First-principles data

| compound | symmetry | system | functional | electron affinity [eV] |
|---|---|---|---|---|
| SrS3 (strontium sulfide) | No. 113 | (001) facet, terminated by 2 S, with S beneath, from the bulk band edges | DFT-r2SCAN | 4.3 |
| CsMoO2(NO3)3(10-1) surface | No. 5 | terminated by 2 O, with O (out of ON), ON, N (out of ON) and O beneath, from the bulk band edges | DFT-r2SCAN | 5.3 |
| Na2TiCl4 (sodium titanium chloride) | No. 55 | (110) facet, Na-terminated, with Cl beneath, from the bulk band edges | DFT-HSE06 | 1.5 |
| PbBiVO5 | C2/m | (001) surface, ending in O over V, from the bulk band edges | DFT-r2SCAN | 4.8 |
| Y(SeO3)F(001) surface | No. 11 | YF-terminated, with 2 O beneath, from the bulk band edges | DFT-r2SCAN | 1.5 |
| Pd2P2O7 | C2/c | (001) surface, ending in half a plane of Pd over 2 O, from the bulk band edges | DFT-r2SCAN | 6.0 |
| CoAl4B2O10 | P21/c | (100) surface, ending in half a plane of Co over O, from the bulk band edges | DFT-HSE06 | 1.3 |
| HgCdS2 (mercury cadmium sulfide) | No. 31 | (100) facet, HgCdS2-terminated, with HgCdS2 beneath, from the bulk band edges | r2SCAN+rVV10 | 5.2 |